{"compound": "adsorbate-free Ru(0001)", "system": "N atom (bonded to H and 2 Si) of intact adsorbed SiMe3(NHSiMe3), coverage 0.99 per nm²", "method": "RPBE ΔSCF on r2SCAN+rVV10 geometries", "remark": "its lab check passed, but had no case like this; at best metastable, as a reacted form is lower", "N 1s BE (vs. EF, one-point calibration to experiment) [eV]": 397.41}
{"compound": "CoSi2(111) (bare, Si-Co-Si termination)", "system": "N atom (bonded to 2 H and C, and to Si of the surface) of intact adsorbed tBuNH2, coverage 0.91 per nm²", "method": "PBEsol ΔSCF on r2SCAN+rVV10 geometries", "remark": "its lab check passed, but had no case like this", "N 1s BE (vs. EF, one-point calibration to experiment) [eV]": 400.24}